Calculated properties

tetragonal Cl7 Cs3 W1 [P4/mbm] | r²SCAN+U+rVV10 (remark: has imaginary modes) | frequency of the most unstable phonon mode -22 cm-1 | phonon cut-off frequency ν_max 352 cm-1
La6WO12 [R-3], holes | r²SCAN + SOC (remark: The holes are so heavy that they may hop rather than move in bands, which the calculation assumes) | Seebeck coefficient at 300 K and a carrier concentration of 1e+18 cm⁻³ 790 μV/K | Seebeck coefficient at 300 K and a carrier concentration of 1e+19 cm⁻³ 592 μV/K | Seebeck coefficient at 300 K and a carrier concentration of 1e+20 cm⁻³ 394 μV/K | Seebeck coefficient at 300 K and a carrier concentration of 1e+21 cm⁻³ 197 μV/K
Ag2InBSe4 [I-4] | r2SCAN | E_f -0.33 eV/atom
monoclinic O8 Rb1 V3 [P21/m], mobile holes (h⁺) | r²SCAN + SOC (remark: The holes are so heavy that they may hop rather than move in bands, which the calculation assumes) | Seebeck coefficient at 300 K and a carrier concentration of 1e+18 cm⁻³ 758 μV/K | Seebeck coefficient at 300 K and a carrier concentration of 1e+19 cm⁻³ 560 μV/K | Seebeck coefficient at 300 K and a carrier concentration of 1e+20 cm⁻³ 362 μV/K | Seebeck coefficient at 300 K and a carrier concentration of 1e+21 cm⁻³ 169 μV/K
tetragonal As1 O5 Ta1 [P4/n] | r2SCAN | u_rms,∥c(Ta, 298 K) 0.056 Å | rms displacement of Ta perpendicular to c at 298 K 0.062 Å | u_rms,∥c(As, 298 K) 0.075 Å | rms displacement of As perpendicular to c at 298 K 0.062 Å | u_rms,∥c(O, 298 K) 0.091 Å | rms displacement of O perpendicular to c at 298 K 0.090 Å
tetragonal Hf2 In1 Pd2 Sb1 [I-42d] | r2SCAN | static dielectric constant ε0 22.6
tetragonal Bi2 Cl1 Er1 O4 [P4/mmm], T = 600 K | r2SCAN | median heat-carrier speed in the least thermally conductive direction 1.3 km/s | median τ of heat-carrying phonons along the direction of lowest κ 11 ps
WSeS [P-3m1] | HSE06 + SOC | a-axis electrical conductivity per relaxation time σ/τ of the undoped material at 900 K 0.0031 ×10¹⁸ per Ω m s | relaxation-time-normalized electrical conductivity of the undoped crystal parallel to the c axis at 900 K 0.0016 ×10¹⁸ per Ω m s
Al11O15N [P1] | r2SCAN | rms displacement of N along the a axis at 298 K 0.057 Å | rms vibrational amplitude of N in the b direction at 298 K 0.054 Å | u_rms,∥c(N, 298 K) 0.058 Å
orthorhombic Li1 Mg1 O4 V1 [Cmcm] | r2SCAN | average on-site harmonic force constant for lithium 65 N/m | average on-site harmonic force constant for magnesium 142 N/m | average on-site harmonic force constant for vanadium 828 N/m | average on-site harmonic force constant for oxygen 253 N/m
Ca2VWO6 [P21/c] | r²SCAN+U and HSE06 | strongest infrared line wavenumber 589 cm-1 | intensity of the strongest infrared line 1555 km/mol | sum of infrared (IR) band intensities 11065 km/mol | highest polar longitudinal optical phonon frequency 715 cm-1
hexagonal I1 O6 Rb1 Sn1 [P6322], T = 300 K | r2SCAN | upper cut-off frequency enclosing 50% of the integrated spectral thermal conductivity κ(ω) 58 cm-1 | upper cut-off frequency enclosing 90% of the integrated spectral thermal conductivity κ(ω) 205 cm-1
CaGa2Al2 [I4/mmm] | r2SCAN | superconducting gap parameter Δ 0.16 meV | relative variation of the superconducting energy gap Δ 45 % | London penetration depth λL 52 nm | SC coherence length (ξ) 640 nm | electronic specific heat coefficient γ including electron-phonon enhancement 5.5 mJ/(K² mol of formula units) | spin-summed Fermi-level DOS 0.31 per eV per atom
orthorhombic I1 Nb1 O2 [Pnma], T = 600 K | r²SCAN+rVV10 | 100 × F_cubic/F_harmonic at classical thermal displacements 20 | percentage of the inverse lifetime of heat-carrying phonons due to four-phonon collisions 13 | Wigner coherence term as a percentage of total κL 6
rhombohedral Ca1 Se3 Sn1 [R-3], T = 600 K | r²SCAN+rVV10 | phonon frequency below which 50% of the heat is carried for a grain size of 100 nm 41 cm-1 | phonon frequency below which 90% of the heat is carried for a grain size of 100 nm 139 cm-1
rhombohedral Bi1 Mg2 O6 Y1 [R3], T = 600 K | r2SCAN | lattice thermal conductivity along the a axis within a single 100 nm grain 2.8 W/m·K | lattice thermal conductivity along the b axis within a single 100 nm grain 2.8 W/m·K | lattice contribution to the thermal conductivity along c within one grain of size 100 nm 2.6 W/m·K
monoclinic Ag1 Ga5 Se8 [C2], T = 300 K | r2SCAN | lattice thermal conductivity along the a axis within a single 100 nm grain 1.5 W/m·K | lattice thermal conductivity along the b axis within a single 100 nm grain 1.6 W/m·K | lattice contribution to the thermal conductivity along c within one grain of size 100 nm 1.4 W/m·K
Li3RhH4 [Cmcm], electrons | HSE06 + SOC | maximum PF/τ at 300 K with a Seebeck coefficient of at least 100 μV/K in magnitude 11 ×10¹⁰ W/(m K² s) | maximum PF/τ at 600 K with a Seebeck coefficient of at least 100 μV/K in magnitude 41 ×10¹⁰ W/(m K² s)
wurtzite cadmium(II) oxide [P63mc], conduction electrons | HSE06 + SOC | Seebeck coefficient at 300 K and a carrier concentration of 1e+18 cm⁻³ -266 μV/K | Seebeck coefficient at 300 K and a carrier concentration of 1e+19 cm⁻³ -103 μV/K | Seebeck coefficient at 300 K and a carrier concentration of 1e+20 cm⁻³ -28 μV/K
tetragonal Al2 Ca1 Te4 [P4/nbm], T = 300 K | r²SCAN+rVV10 | κL 1.8 W/m·K | isotope-pure lattice thermal conductivity (LTC) 1.9 W/m·K | κph with boundary scattering for 100 nm grains 1.4 W/m·K | phononic thermal diffusivity 1.5 mm²/s | CV 1.25 MJ/(m³ K) | specific-heat-weighted anharmonic phonon linewidth in percent of frequency 2.3
hexagonal Rh2 Th1 [P63/mmc] | r2SCAN (remark: without LO-TO splitting) | highest-frequency Γ mode without LO–TO splitting 146 cm-1
SrCa3F8 [Pm-3m] | r2SCAN | Sr RMS displacement per axis at 298 K 0.077 Å | Ca RMS displacement per axis at 298 K 0.082 Å | F RMS displacement per axis at 298 K 0.097 Å
triclinic Ba1 Cu2 Ge1 S3 Se1 [P1] | r2SCAN | electronic part of the relative permittivity (εel) 6.17 | refractive index n 2.48 | birefringence magnitude 0.219 | sub-bandgap reflectance 0.181 | αe 28.8 Å³ per formula unit | highest polar longitudinal optical phonon frequency 393 cm-1
orthorhombic Ba1 F6 Pd1 Sr1 [Aea2], T = 300 K | r2SCAN | phonon frequency below which 50% of the heat is carried for a grain size of 100 nm 41 cm-1 | phonon frequency below which 90% of the heat is carried for a grain size of 100 nm 198 cm-1
Y2TeO6 [P21/c] | r2SCAN | rms displacement of Y along the a axis at 298 K 0.068 Å | rms vibrational amplitude of Y in the b direction at 298 K 0.066 Å | u_rms,∥c(Y, 298 K) 0.082 Å | rms displacement of Te along the a axis at 298 K 0.059 Å | rms vibrational amplitude of Te in the b direction at 298 K 0.062 Å | u_rms,∥c(Te, 298 K) 0.065 Å
InGa7As8 [F-43m], holes | r²SCAN + SOC (remark: The undoped crystal's own electrons and holes change the coefficient by 10 μV/K or more up to 10¹⁸ per cm³ at 900 K, and the second set's often at heavier doping and lower temperature too. Those values hang on the gap, and on giving electrons and holes the same relaxation time. r2SCAN usually makes a gap too narrow. HSE06 gives these bands a gap of 1.00 eV) | Seebeck coefficient at 300 K and a carrier concentration of 1e+18 cm⁻³ 443 μV/K | Seebeck coefficient at 300 K and a carrier concentration of 1e+19 cm⁻³ 251 μV/K | Seebeck coefficient at 300 K and a carrier concentration of 1e+20 cm⁻³ 102 μV/K | Seebeck coefficient at 300 K and a carrier concentration of 1e+21 cm⁻³ 40 μV/K
AlB2-type chromium diboride | r2SCAN | percentage change in lattice constant a for a volume change of 1% 0.25 | percentage change in lattice constant c for a volume change of 1% 0.46
rhombohedral cadmium carbodiimide [R-3m], T = 300 K | r2SCAN | upper cut-off frequency enclosing 50% of the integrated spectral thermal conductivity κ(ω) 55 cm-1 | upper cut-off frequency enclosing 90% of the integrated spectral thermal conductivity κ(ω) 195 cm-1
monoclinic N3 P1 Si1 [Cc] | r2SCAN | maximum longitudinal piezoelectric coefficient e33* 0.44 C/m² | maximum longitudinal piezoelectric strain coefficient 2.2 pC/N | maximum shear piezoelectric coefficient d 4.5 pC/N | hydrostatic piezoelectric strain coefficient (magnitude) 0.9 pC/N | maximum g33 over all directions 31.1 mV m/N | largest electromechanical coupling k_t² 0.9 %
orthorhombic Cs3 Fe1 S3 [Cmce] | r²SCAN+rVV10 | percentage change in lattice constant a for a volume change of 1% 0.33 | percent change in lattice parameter b per 1% change in volume 0.45 | percentage change in lattice constant c for a volume change of 1% 0.22
orthorhombic B11 Ba4 F1 O20 [Cmc21] | r2SCAN | average electronic contribution to the dielectric constant 2.68
monoclinic Fe1 Ge2 Mg1 O6 [C2/c] | r²SCAN+U | rms displacement of Mg along the a axis at 298 K 0.082 Å | rms vibrational amplitude of Mg in the b direction at 298 K 0.078 Å | u_rms,∥c(Mg, 298 K) 0.072 Å | rms displacement of Fe along the a axis at 298 K 0.077 Å | rms vibrational amplitude of Fe in the b direction at 298 K 0.070 Å | u_rms,∥c(Fe, 298 K) 0.070 Å